First-principles data

Q: What does DFT-PBEsol give for Sn substituting for Mn in MnCo2Al [Fm-3m] (1 in 8)?
A: The substitutional energy is 0.69 eV.

Q: What does HSE06+D3(BJ) give for S-site Ge in orthorhombic SiS₂ (substitution level 1/24)?
A: The substitutional energy is 3.01 eV.

Task: estimate the DFT-r2SCAN result for W-site Nb in WAl₅ [P6₃22, hexagonal] (substitution level 1/6).
Answer: substitutional energy -0.57 eV

Task: estimate the DFT-PBEsol result for Sr-site Ba in SrYGa₄ [I-4m2, tetragonal] (substitution level 1/5).
Answer: substitutional energy 0.36 eV